Computed values

At the r2SCAN on r2SCAN+rVV10 geometries level, C_N substitutional defect at the 180° DW on (101̄0) in wz-AlN (zigzag-type IDB*, defect charge state -1, defect coverage of one per 185 Å² of wall, planar wall displacement) (remark: not checked against measurements; uncorrected for its images' field, which can attract the wall) shows a barrier to the wall stepping through the defect in the more favorable direction of 5.669 eV, a harder-direction activation barrier for a domain-wall step across the defect of 5.763 eV, a largest overall uphill energy for the domain wall to get past the defect, easier of the two directions of 6.050 eV and an overall activation energy for the domain wall to cross the defect, harder direction of 6.070 eV. According to HSE06 on r2SCAN+rVV10 geometries, Y-for-Hf substitution at the (010)-plane 180° ferroelectric domain wall in o-phase (Pca2_1) HfO₂ (with the tetragonal pattern reversed and the polar layers in register, which is locally Pbca, charge -1, defect at (0, 0, 0) of the non-polar parent's cell, one defect per 53 Å² of wall, wall moving with oxygen staying in its cation tetrahedron) (remark: not checked against measurements; uncorrected for its images' field, which can attract the wall) has a barrier to the wall stepping through the defect in the more favorable direction of 1.789 eV, a harder-direction activation barrier for a domain-wall step across the defect of 1.814 eV, a largest overall uphill energy for the domain wall to get past the defect, easier of the two directions of 2.111 eV and an overall activation energy for the domain wall to cross the defect, harder direction of 2.153 eV.